Calculated properties

- zirconium platinum phosphide (Zr₆Pt₂P) (P-62m): r2SCAN first-neighbor distance r(Zr–P) 2.69 angstrom, first-neighbor distance r(Zr–Pt) 2.77 angstrom
- BaGe (barium monogermanide) (Cmcm): r2SCAN shortest Ge–Ge distance 2.65 angstrom, first-neighbor distance r(Ba–Ge) 3.45 angstrom
- Ba2Au3InBi4 (P-4m2): r2SCAN+rVV10 first-neighbor distance r(Au–Bi) 2.79 angstrom, first-neighbor distance r(In–Bi) 2.98 angstrom, first-neighbor distance r(Ba–Au) 3.80 angstrom
- intermetallic PdPtAuAl (P4mm): r2SCAN first-neighbor distance r(Pt–Al) 2.57 angstrom, first-neighbor distance r(Pd–Al) 2.58 angstrom, first-neighbor distance r(Pd–Au) 2.88 angstrom
- intermetallic Y₂Ir₃Al (R-3m): r2SCAN first-neighbor distance r(Ir–Al) 2.56 angstrom, first-neighbor distance r(Y–Ir) 2.94 angstrom
- intermetallic Na₂PdAuIn₄ (Amm2): r2SCAN first-neighbor distance r(Pd–In) 2.77 angstrom, first-neighbor distance r(Au–In) 2.84 angstrom, first-neighbor distance r(Na–Pd) 2.91 angstrom, first-neighbor distance r(Na–Au) 2.93 angstrom
- intermetallic Sc₂Pt₂GaAl₃ (Cm): r2SCAN first-neighbor distance r(Pt–Al) 2.50 angstrom, first-neighbor distance r(Pt–Ga) 2.57 angstrom, first-neighbor distance r(Sc–Pt) 2.74 angstrom
- intermetallic PtAu (R-3m): r2SCAN shortest Au–Au distance 2.82 angstrom, shortest Pt–Pt distance 2.82 angstrom
- zinc zirconium fluoride (ZnZr₂F₁₁) (C2/c): r2SCAN first-neighbor distance r(Zn–F) 2.01 angstrom, first-neighbor distance r(Zr–F) 2.01 angstrom, shortest F–F distance 2.12 angstrom
- NiPdAl2 (P4/mmm): r2SCAN first-neighbor distance r(Ni–Al) 2.50 angstrom, first-neighbor distance r(Pd–Al) 2.64 angstrom
- cesium strontium samarium bromide (CsSrSmBr₆) (P-31c): r2SCAN+rVV10 first-neighbor distance r(Sm–Br) 2.86 angstrom, first-neighbor distance r(Sr–Br) 3.03 angstrom, first-neighbor distance r(Cs–Br) 3.56 angstrom
- intermetallic Y₂CuAg₃ (P4mm): r2SCAN first-neighbor distance r(Y–Ag) 2.87 angstrom, first-neighbor distance r(Cu–Ag) 2.94 angstrom, shortest Ag–Ag distance 2.96 angstrom, first-neighbor distance r(Y–Cu) 2.97 angstrom
- ZrTeS (C2/m): r2SCAN+rVV10 first-neighbor distance r(Zr–S) 2.55 angstrom, first-neighbor distance r(Zr–Te) 2.92 angstrom
- barium indium antimonide (Ba₃InSb₃) (Pnma): r2SCAN+rVV10 first-neighbor distance r(In–Sb) 2.90 angstrom, first-neighbor distance r(Ba–Sb) 3.41 angstrom
- CsNaPb2I6 (R3): r2SCAN+rVV10 first-neighbor distance r(Pb–I) 3.16 angstrom, first-neighbor distance r(Na–I) 3.27 angstrom, first-neighbor distance r(Cs–I) 3.69 angstrom
- barium silver phosphide (Ba₈Ag₂P) (C2/m): r2SCAN first-neighbor distance r(Ba–P) 3.15 angstrom, first-neighbor distance r(Ba–Ag) 3.42 angstrom